Simulation summary

Crystal	Symmetry	System	Functional	Remark	Result
ZnGaInO4	No. 10	Al-O pair (Al_Zn–O_i), Ga and Zn ordered in rows, charge +1, C1 symmetry, local vibrational mode: the 3rd highest of 4	r2SCAN	its lab check passed, but had no case like this; may lie within the host's longitudinal optical band	harmonic vibrational frequency 718 1/cm; harmonic vibrational frequency with ¹⁸O substituted for ¹⁶O at the defect O atom 712 1/cm
Co + NH2 dissociation channel of the isolated Co(NH2) molecule	-	-	PBE0-D3(BJ)//ωB97X-D3(BJ)	not checked against measurements	bond strength (BDE, 0 K) 2.71 eV
amorphous organosilica (SiCOH) with a quarter of its siloxane linkages replaced by Si-CH2-Si (represented by Si32C16O48H32)	-	one H2O molecule, at one cell's bottleneck, in a ring of 9 Si, 3 C and 6 O atoms, centred 0.74 Å from the nearest atom of the undisturbed glass, closest contact H to H 1.85 Å	PBE0-D3(BJ) on r2SCAN+rVV10 geometries	not checked against measurements; the glass is a bond-switching model	overall permeation barrier along the optimal minimum-energy path (MEP) through the glass, referenced to the isolated gas species 0.47 eV; bottleneck energy of the easiest diffusion path through the glass, relative to the most stable site 1.00 eV
CoSi2	No. 225	self-supporting film (orientation (111), thickness 1.74 nm), 17 atomic layers, both faces Si-terminated and cut 1.53 Å above the next Si layer	r2SCAN	-	Fermi-level DOS per atom 0.321 states/(eV atom)
gas-phase silylation WH2Cp2 + SiH2Cl2 → WH(SiHCl2)Cp2 + H2	-	-	ωB97M-V//ωB97X-D3(BJ)	not checked against measurements	ΔH‡(298 K) relative to separated reactants on the singlet surface 143.7 kJ/mol
the reaction Ir(acac)3* → Ir(CH3C(O)CC(CH3)O)(acac)2* + H* on Ir(111) precovered with 1.9 acac per nm²	-	1.61 nm² cell, acac: acetylacetonate	optB88-vdW//rev-vdW-DF2	the same calculation in rev-vdW-DF2 missed its lab check on clean surfaces' barriers; the barrier may be too high, as the path starts above the reactants' lowest state	activation energy from the adsorbed reactant 1.21 eV
CH3CCHC on Co/Si-terminated CoSi(100)	-	-	rev-vdW-DF2	-	nearest-neighbour C_ads–Co_surf distance 1.93 Å; nearest-neighbour C_ads–Si_surf distance 1.90 Å; longest carbon-carbon bond length in the adsorbate 1.50 Å; C–H bond distance in the adsorbate 1.10 Å
gadolinium-doped zinc blende GaN, 8.33 at.% on the cation sublattice	-	stress-free, one quasi-random Ga44Gd4N48 cell	r2SCAN+rVV10	-	volume per cation site 23.65 Å3